Simulation summary

ordered Al0.5Ga0.5SF (space group Pm) | RPA@r²SCAN | mixing energy relative to GaSF and AlSF in the P3m1 structure: -2.501 meV/atom